Simulation summary

| compound | space group | case | theory | result |
|---|---|---|---|---|
| LaSbO₄ (lanthanum orthoantimonate) | Pbcn, No. 60 | - | PBEsol | length of lattice vector a 5.406 Å; cell length b 12.95 Å; c 5.137 Å |
| CeZr₃O₈ | Amm2, No. 38 | scandium dopant on a zirconium site (Sc_Zr) (site 1 of 2), 1/6 substitution | PBEsol | length of lattice vector a 3.668 Å; cell length b 7.205 Å; c 10.47 Å; average distance from the impurity site to the 8 nearest atoms 2.250 Å; per-atom volume change ΔV/V0 -0.269 % |